DFT results

Within r²SCAN, Y₂W₂Si₂C (#12) is found to have a compression modulus of 155 GPa.
Cu₃GeO₄ (#8) was studied in r²SCAN, where its compression modulus equals 99 GPa.
TlCrAsO₆ (#5) was studied in r²SCAN, where its conduction-band density-of-states effective mass equals 2.5 m_0, its electron effective density of states (Nc) at 300 K equals 9.8e+19 cm⁻³, its separation between the lowest conduction band and the next one of the same spin equals 0.84 eV, its energy offset to the CBM of the other spin channel equals 0.38 eV, its valence-band hole effective mass equals 2.3 m_0 and its hole density-of-states effective mass equals 1.6 m_0.
Within r²SCAN, Ba₃Sc₂HfO₉ (#164) is found to have a shear modulus of 70.3 GPa, a Young's modulus E of 180 GPa, a Poisson's ratio σ of 0.28, a ρ of 6.24 g/cm³, a B of 138 GPa and a universal anisotropy index (5G_V/G_R + K_V/K_R − 6) of 0.24.
Ca₃Ni₇Ga₂ (#166) was studied in r²SCAN, where its mean Bader basin volume V_Bader of Ca equals 12.8 Å3, its mean Bader basin volume V_Bader of Ni equals 16.1 Å3 and its mean Bader basin volume V_Bader of Ga equals 14.2 Å3.
Within r²SCAN, Mg2Pt6B (P4/mmm) is found to have a Pt 5d projected DOS at the Fermi level (states/eV per Pt atom) of 0.54 and a B 2p projected DOS at the Fermi level (states/eV per B atom) of 0.12.
Sn₂GeF₆ (#2) was studied in r²SCAN, where its average Bader charge of Sn equals 1.61 e, its average Bader charge of Ge equals 1.51 e and its average Bader charge of F equals -0.79 e.
Within r²SCAN, YPdTl (#189) is found to have a shortest Pd–Tl bond length of 2.81 angstrom and a shortest Y–Pd bond length of 3.04 angstrom.
Within r²SCAN, ScPt₃Si₂ (#12) is found to have a Sc 3d projected DOS at the Fermi level (states/eV per Sc atom) of 0.62, a Pt 5d projected DOS at the Fermi level (states/eV per Pt atom) of 0.29 and a Si 3p projected DOS at the Fermi level (states/eV per Si atom) of 0.33.
RhTi₃S₆ (#148) was studied in r²SCAN, where its bulk resistivity times mean free path along the axis where the product is largest equals 24.9 ×10⁻¹⁶ Ω m².
KNaPuCl₆ (#163) was studied in HSE, where its calculated band gap equals 2.88 eV.
KNb(PO₄)₂ (#15) was studied in r²SCAN, where its 3p orbital population per K atom (occupied states) equals 6.0, its occupied K 3p band center relative to the valence band maximum equals -10.54 eV, its 4d orbital population per Nb atom (occupied states) equals 2.5, its occupied Nb 4d band center relative to the valence band maximum equals -4.56 eV, its 3p orbital population per P atom (occupied states) equals 1.1 and its occupied P 3p band center relative to the valence band maximum equals -4.80 eV.